Within PBEsol+D3(BJ), Ca4Ga2Al intermetallic (space group R-3m, No. 166) is found to have an electronic DOS in a window of about ±0.2 eV centered on the Fermi energy of 0.575 states/eV per atom.
Within PET-OMat-S (machine-learned potential), a neutral Cl vacancy (Vac_Cl) in cesium chromium vanadium chloride (CsCrVCl6) (space group P312, No. 149) (27-atom host supercell, chemical potentials taken from the elemental phases) is found to have a formation enthalpy of 2.77 eV.
The (101) surface of Sr2Cu6As5 (space group I4/mmm) (4.1 Å film) was studied in r²SCAN, where its electronic DOS in a window of about ±0.2 eV centered on the Fermi energy equals 0.245 states/eV per atom.
Within PET-OMat-S (machine-learned potential), a Sn substitutional on Zr (Sn_Zr) in ZrGe2O6 (space group C2/c, No. 15) (site fraction 1/4) is found to have a substitution energy E_sub of 5.81 eV.
Sb substituting for Te (site 1 of 4) in Cd4ZnSTe4 (space group R3m) (1 in 16) was studied in HSE (remark: doubtful), where its calculated largest eigenvalue gap in the neighborhood of the Fermi level equals 0.776 eV.
Within GGA-PBEsol, strontium yttrium copper oxide (Sr2YCu3O6) (space group P4/mmm, No. 123) is found to have a K0 of 119 GPa.
Zn substituting for In (site 6 of 7) in In7P5Sb2 (space group Cm) (1 in 21) was studied in HISS, where its calculated largest eigenvalue gap in the neighborhood of the Fermi level equals 0.219 eV and its calculated energy gap between occupied and unoccupied states equals 0.000 eV.
Zr substituting for Sc (site 2 of 2) in Sc2CdSnO6 (space group R3) (1 in 8) was studied in PET-OMat-S (machine-learned potential), where its substitution energy E_sub equals -0.01 eV.